Simulation summary

We ran PBE+D3(BJ) on monoclinic Al7 S4 Se2 Sn1 Te2 [No. 8] (far pair) and found that its minimum Sn–Sn separation is 4.331 Å.